Calculated properties

Task: estimate the PBE0-D3(BJ)/SMD//B3LYP-D4 result for the wet-etch reaction in which aqueous NH2O⁻ breaks the Ge-Ge bond of germanium modeled as a Ge(GeH3)(OH)2-GeH3 cluster (associative pathway, 3 additional explicit waters, etchant concentration 1 mol/L) (remark: this method missed its lab check; no saddle was found, so a constrained structure stands in for it).
Answer: Gibbs free energy of the first transition state (Ge-O bond formation) relative to the separated reactants at 25 °C 16.8 kJ/mol

Task: estimate the r2SCAN-D4/SMD//B3LYP-D4 result for the aqueous oxidation of the Si-P bond of SiH2(OH)-PH2 (a cluster model of phosphorus-doped silicon) by H2O2 (1 M etchant, +3 explicit H2O, multi-step oxidation) (remark: this method missed its lab check; in ωB97M-V/SMD it lies below a neighboring minimum, so is no barrier from that side).
Answer: activation free energy ΔG‡ from the isolated reactants to TS1 at 25 °C (H transfer with formation of the Si-O bond) 58.1 kJ/mol